Simulation summary

- Pd18W2MgLi3 (#107): HSE06 theoretical electronic band gap 0.00 eV
- AlGa2BAs4 (#8), (010) slab, film 3.8 angstroms in thickness: PBEsol VBM depth below vacuum 5.38 eV
- Ru6ScP4 (#187), neutral Ru vacancy (V_Ru) (4-fold site), 33-atom supercell: r2SCAN+SOC DOS within ~0.4 eV of EF 0.480 states/eV per atom
- IrRh (Pmmn), (100) surface, 12.1 Å film: r²SCAN work function φ 4.69 eV
- AuAg8 (I4/mmm), (110) surface, 18.2 Å film: PBEsol surface energy 1.15 J m-2
- Ni5PtPdCo2 (#8): HSE12 (remark: doubtful: the cell isn't fully relaxed) DOS within ~0.4 eV of EF 0.273 states/eV per atom, spin polarisation of the electronic states near the Fermi level -20.27 %, maximum local spin moment 2.593 Bohr magnetons
- NiPtFe3Mn3 (#99), Cr incorporated on the Mn sublattice (Cr_Mn) (next to 4 Fe, 4 Mn and 4 Ni), site fraction 1/12: PBEsol (remark: doubtful) energy of substitution 0.07 eV
- CsVS2O8 (P-3), neutral Li interstitial, 36-atom cell: r2SCAN+D3(BJ) net magnetic moment of the simulation cell (spin only) 7 Bohr magnetons, maximum local spin moment 1.916 Bohr magnetons